Calculated properties

With r2SCAN+rVV10, we obtain for W2S3Te (No. 26) a hole conductivity effective mass (directional harmonic mean) of 0.796 m₀.
With rSCAN, we obtain for Sr2GaSbO6 (No. 225) (+2% (110) biaxial strain, out-of-plane dimension fixed) (remark: doubtful) a hole conductivity effective mass (directional harmonic mean) of 1.021 m₀.